Compound  System  Method  Remark  Onset of the O K-edge absorption (where the cross-section reaches 0.25 Mb) [eV]  Centroid of the O K-edge absorption (over 528 to 548 eV) [eV]  Peak energy of the O K-edge absorption (1st of 2 peaks) [eV]  Peak energy of the O K-edge absorption (2nd of 2 peaks) [eV]
underdense amorphous InGaZnO4 of density 4.75 g/cm³  O atom (of a hydroxyl; neighbours Ga at 1.92 Å (which has 4 O), In at 2.15 Å (5 O); H at 0.973 Å; 0.97 Å from the defect) at interstitial H (charge +1; as a hydroxyl; nearest metals Ga at 2.6 Å, In at 2.8 Å, Ga at 2.9 Å, Zn at 3.0 Å and Zn at 3.4 Å), broadened by 1 eV, energy scale aligned to the experimental peak of ZnO  r²SCAN with half a core hole  such values missed their lab check; a learned potential made the glass  534.08  540.02  538.7  544.5